- the reaction Rh(acac)(cod)* → Rh(cod)* + acac* on Rh(211) precovered with 11.2 B per nm², 1.78 nm² cell, acac: acetylacetonate, cod: 1,5-cyclooctadiene: optB88-vdW//rev-vdW-DF2 (remark: the same calculation in rev-vdW-DF2 missed its lab check on clean surfaces' barriers) energy of the transition state relative to the gas-phase reactant -2.65 eV
- reaction HF* → F* + H* on Si-terminated PtSi(011) (axes b < a < c) precovered with 5.7 F per nm², 1.58 nm² cell: rev-vdW-DF2 (remark: this method missed its lab check on clean surfaces' barriers; the surface itself rearranges; counts from the reactant's rearranged layer; the top may be too high, as its layer is in a higher form than the reactant's) energy of the transition state relative to the gas-phase reactant 0.87 eV, energy of the transition state less that on the clean surface, both relative to the gas 0.83 eV
- the reaction Mo(N(CH3)2)4* → Mo(N(CH3)2)3* + N(CH3)2* on Mo(110) precovered with 11.4 Si per nm², 1.75 nm² cell: rev-vdW-DF2 (remark: this method missed its lab check on clean surfaces' barriers; the surface itself rearranges; DFT didn't follow the whole path) energy of the transition state relative to the gas-phase reactant -1.20 eV
- the reaction HCHO* → CH2* + O* on Ru(0001) precovered with 1.3 dmbd per nm², 1.59 nm² cell, dmbd: 2,3-dimethylbutadiene: RPBE//rev-vdW-DF2 (remark: any barrier to entering the layer is left out) energy of the transition state relative to the gas-phase reactant 0.31 eV
- Si3H8* → SiH3SiH2SiH2* + H* on the Si-terminated CoSi2(111) surface with 6.3 CH2CHCH2/nm² preadsorbed, 1.12 nm² cell: RPBE//rev-vdW-DF2 (remark: the barrier may be too high, as the path starts above the reactants' lowest state; the surface itself rearranges; the layer rearranges into a higher form than its reference, and a lower one may exist; the search may have missed a lower arrangement of the layer; a lower path may have been missed; only an estimate, as no saddle converged; the top lies below the separated reactants or products) energy of the transition state relative to the gas-phase reactant 2.06 eV
- RuH2(PF3)4* → RuH(PF3)4* + H* on the Al-terminated RuAl(100) surface with 2.5 CH3/nm² preadsorbed, 1.61 nm² cell: r²SCAN+rVV10//rev-vdW-DF2 (remark: the same calculation in rev-vdW-DF2 missed its lab check on clean surfaces' barriers; any barrier to entering the layer is left out; only an estimate, as no saddle converged) energy of the transition state relative to the gas-phase reactant -0.54 eV
- the reaction Hacac* → acac* + H* on Al/Cu-terminated θ-CuAl2(101), Hacac: acetylacetone (enol), acac: acetylacetonate: RPBE//rev-vdW-DF2 energy of the transition state relative to the gas-phase reactant 0.28 eV
- the reaction Sc(MeCp)3* → Sc(cyclo[C(CH2)CHCHCHCH])(MeCp)2* + H* on Al/Sc-terminated Al3Sc(111) precovered with 3.4 C2H5 per nm², 2.03 nm² cell: rev-vdW-DF2 (remark: this method missed its lab check on clean surfaces' barriers; the surface itself rearranges; the layer rearranges into a higher form than its reference, and a lower one may exist; any barrier to entering the layer is left out) energy of the transition state relative to the gas-phase reactant 0.27 eV
- the reaction SiH2I2* → SiH2I* + I* on Si-terminated tetragonal WSi2(112) precovered with 14.5 Si per nm², 1.24 nm² cell: optB88-vdW//rev-vdW-DF2 (remark: the same calculation in rev-vdW-DF2 missed its lab check on clean surfaces' barriers; the barrier may be far too high, as the path may not begin at the reactant's lowest pose; the search may have missed a lower arrangement of the layer) energy of the transition state relative to the gas-phase reactant -0.56 eV, energy of the transition state less that on the clean surface, both relative to the gas -0.07 eV
- reaction Co(iPr-amd)2* → Co(CH3CH(CH2)NC(CH3)NCH(CH3)CH3)(iPr-amd)* + H* on Co/Si-terminated CoSi(100) precovered with 2.6 CH3 per nm², 1.56 nm² cell, iPr-amd: N,N'-diisopropylacetamidinate: optB88-vdW//rev-vdW-DF2 (remark: the same calculation in rev-vdW-DF2 missed its lab check on clean surfaces' barriers) energy of the transition state relative to the gas-phase reactant -2.30 eV
- reaction H2* → 2 H* on Si-terminated tetragonal MoSi2(112) precovered with 8.1 Cl per nm², 1.24 nm² cell: RPBE//rev-vdW-DF2 (remark: the layer has a lower arrangement that the search missed; the surface itself rearranges; counts from the reactant's rearranged layer; may include a further rebuilding of the surface; DFT didn't follow the whole path) energy of the transition state relative to the gas-phase reactant 1.19 eV
- surface reaction Al(Me-amd)I2* ⟶ AlI2* + Me-amd* on an Al-terminated Ni2Al3(10-11) slab, Me-amd: N,N'-dimethylacetamidinate: rev-vdW-DF2 (remark: this method missed its lab check; only an estimate, as no saddle converged) energy of the transition state relative to the gas-phase reactant -1.54 eV